Calculated properties

Calculations on an Ir monomer on Re(0001) with RPBE (remark: the same calculation in r2SCAN+rVV10 missed its lab check on metal adatoms) yield an E_ads (vs. isolated atom, negative = bound) of -6.064 eV. With r2SCAN, we obtain for a Ga atom (bonded to 4 O; 3.87 Å from the defect) at an O vacancy with one H 3.8 Å away (charge -1; as H on metal; the missing O was bonded to 3 Ga; the metals nearest to the vacant site are Ga at 1.4 Å, In at 2.1 Å, Zn at 2.4 Å, Ga at 3.3 Å and Ga at 3.4 Å) in non-crystalline In–Ga–Zn oxide with [In]:[Ga]:[Zn] = 1:3:2 (remark: such values missed their lab check; a learned potential made the glass; metals trap two of the electrons, and in HSE06 such forms are almost never as stable as charge +1) a C_Q (e²qQ/h) of ⁷¹Ga of 10.9 MHz and an electric-field-gradient (EFG) asymmetry η of 0.71. Calculations on rhombohedral InGaZnO4 (R3m) with Y substituting for 11.1% of the Zn (1.4×10²¹ dopants per cm³) (periodically doped crystal, Ga and Zn segregated by layer, neutral dopants, cell held at the pristine r2SCAN size and shape, no spin-orbit interaction) with TASK on r2SCAN geometries (remark: the same calculation in HSE06 missed its lab check) yield a Fermi energy E_F above the valence-band maximum (VBM) of 4.066 eV, an optical band gap widening of 1.411 eV, an electron optical effective mass of 0.476 m₀ and a plasma energy E_p without background dielectric screening of 1.99 eV. Calculations on the O interstitial near the interfaces of a ZrO2/SiO2/Si(001) gate stack (2.4 Å into the amorphous SiO2 from interface 3, the second interface of SiO2 with ZrO2, bonded to 2 Si at charge 0, bonded to 2 Si at charge -2, Fermi level at the VBM of Si, against O2 molecules) with r2SCAN (remark: one site in one model; the defect moves or rebonds away from this site; not checked against measurements) yield a formation energy of the 0 charge state of 0.86 eV. With PBEsol, we obtain for Nb_4 on α-cristobalite SiO2(101) with 4.9 F/nm² (most favorable adsorption geometry found, cluster unreacted with the surface) (remark: the same calculation in r2SCAN+rVV10 missed its lab check; rests on an intact structure that is metastable against reacting with the surface; the program warned about an electronic state) a binding energy per atom relative to free atoms (positive = bound) of 4.44 eV. With HSE06-D3//r2SCAN+rVV10, we obtain for NH2 on β-Si3N4(0001) (6.0 Si-H/nm², 6.0 NH/nm²) (coverage 0.67 per nm², reacted: its N on 1 Si, H came loose from the slab, and in the surface 1 Si-H bond opened) (remark: not checked against measurements; other products may be lower) a ΔE_ads, reactive, from the gas phase (exothermic < 0) of -0.91 eV. With RPBE on r2SCAN geometries, we obtain for Si-site Nb in molybdenum disilicide (I4/mmm) (remark: not checked against measurements; may not be converged with the cell's size) a Nb impurity formation energy, referenced to bulk Nb and bulk Si of 2.37 eV. With HSE06 on r2SCAN geometries, we obtain for GaP (F-43m) with Si on 6.25% of the P sites (1.5×10²¹ cm⁻³) (periodic array of neutral dopants, at the undoped r2SCAN lattice, no spin-orbit coupling) (remark: this method missed its lab check) a computed ΔE_g (undoped host, same hole density, jellium background) of 0.012 eV, an optical effective mass for the same hole doping modelled by a uniform neutralising background instead of dopants of 0.475 m₀ and an unscreened plasma energy E_p of the host crystal with the same hole density compensated by jellium instead of dopant ions of 2.12 eV. With optB88-vdW//rev-vdW-DF2, we obtain for splitting of surface-bound Ir(CH2CH)(C2H4)(acac) into Ir(CH2CH)(C2H4)* and acac* at Ir(100) (acac: acetylacetonate) (remark: this method puts whole depositions too far uphill) a reaction energy E_rxn, non-interacting separate adsorbates of -0.32 eV. Calculations on a 4-atom Zn cluster on CH3-terminated Si(111), with one CH3 per top-layer Si atom (lowest-energy 2D structure, lying flat) with r2SCAN+rVV10 yield a shortest Zn-Zn distance in the cluster of 2.65 Å, a closest contact with a surface H atom of 2.85 Å, a Σq_Bader over the cluster atoms of 0.06 e, a sum of the Hirshfeld spin moments of the cluster atoms of 0.0 Bohr magnetons and an E_adh (vs. isolated cluster at its as-adsorbed geometry, positive if bound) of 0.55 eV. With r2SCAN, we obtain for Ru substituting for Ni at the coincidence interface of Si-terminated NiSi2(111) with O-terminated α-quartz SiO2(0001) (one solute per 0.88 nm² of interface, lattice-matched at 7:4 surface cells with a 19.1° twist, mismatch strain of 2.4% and 2.4% taken up by SiO2) (remark: not checked against measurements; an idealized interface, with no sites tried inside the SiO2; the partner has distorted) an E_seg at the most stable segregation site, relative to a substitutional site in bulk NiSi2 (negative if bound) of 0.09 eV. With r2SCAN, we obtain for a Ga atom (bonded to 4 O; 3.61 Å from the defect) at interstitial H (charge -1; as a hydroxyl; nearest metals Zn at 2.5 Å, Ga at 2.5 Å, Ga at 2.5 Å, Ga at 2.6 Å and Ga at 2.8 Å) in amorphous Ga-Zn oxide (Ga:Zn = 5:1) (remark: not checked against measurements; a learned potential made the glass; metals trap two of the electrons; includes a lasting rearrangement of the glass; without the cell's charged background, about 0.2 eV higher per unit of positive charge; with the core hole its sign may differ) an initial-state contribution to the Ga 1s binding energy shift from the average over Ga atoms in the defect-free film of -0.16 eV and an initial-state Ga 1s core-level binding energy shift relative to the same atom in the defect-free structure of -0.01 eV. Calculations on an O atom (bonded to 2 In and 2 Zn; 3.53 Å from the defect) at an O vacancy holding one H (charge +1; as H on metal; the missing O was bonded to 4 In; nearest metals In at 2.0 Å, In at 2.3 Å, In at 2.5 Å, In at 2.9 Å and Zn at 3.4 Å) in amorphous In-Zn oxide (In:Zn = 5:1) with HSE06 on r2SCAN geometries (remark: such values missed their lab check; a learned potential made the glass) yield a ¹⁷O quadrupolar coupling constant C_Q of 3.05 MHz. With HSE06 on r2SCAN geometries, we obtain for an O atom (bonded to 2 In and 1 Ga; 3.26 Å from the defect) at interstitial H (charge +1; as a hydroxyl; nearest metals Ga at 2.4 Å, Ga at 2.6 Å, Ga at 2.7 Å, In at 2.8 Å and In at 2.9 Å) in amorphous InGaO_x (In/Ga = 1/5) (remark: such values missed their lab check; a learned potential made the glass) a ¹⁷O quadrupolar coupling constant C_Q of 6.19 MHz. Calculations on vacancy-assisted Bi migration in pentatitanium trisilicide (P63/mcm) (substitutional on the Ti site, paired with V_Ti) with r2SCAN yield a magnetic moment of Bi in the lowest-energy state of 0 Bohr magnetons, a ground-state relaxation volume of 4.6 Å3, a minimum Bi-Si distance in the ground state of 2.75 Å and a minimum Bi-Ti distance in the ground state of 3.06 Å. Calculations on a free-standing 0.82 nm diameter [0001] nanowire of Al3Ir (P63/mmc) (27 atoms per repeat, as Al20Ir7, 300 K, current along the wire) with PBEsol + non-self-consistent spin-orbit coupling on rescaled r2SCAN geometries (remark: not checked against measurements; partly reconstructed from the ideal cut) yield a ballistic conductance for a Fermi level shift of -0.2 eV of 1.70 G₀, a ballistic conductance for a Fermi level shift of -0.1 eV of 2.27 G₀, a ballistic conductance for a Fermi level shift of +0.1 eV of 2.83 G₀ and a ballistic conductance for a Fermi level shift of +0.2 eV of 2.99 G₀.